[HSE06 on r2SCAN geometries] melt-quenched amorphous InGaZnO4 (quench rate 270 K/ps), O atom (bonded to 2 In, 1 Ga and 1 Zn; 3.74 Å from the defect) at an O vacancy holding one H (charge -1; as H on metal; the missing O was bonded to 1 In, 1 Ga and 2 Zn; nearest metals Zn at 1.7 Å, Zn at 1.8 Å, Ga at 1.8 Å, In at 2.6 Å and Zn at 3.3 Å) (remark: such values missed their lab check; a learned potential made the glass; it may ionize in a larger cell; metals trap two of the electrons, and in HSE06 such forms are almost never as stable as charge +1): oxygen-17 quadrupolar coupling C_Q = 2.96 MHz